{"compound": "AgGaSi2As2P2 (103) surface", "space_group": "P-4", "method": "r2SCAN", "specific surface energy [J m⁻²]": 0.7}
{"compound": "V2CH", "space_group": "R-3m", "method": "r2SCAN", "r2SCAN resistivity of a square wire of width 8 nm at 300 K [μΩ cm]": 26.1}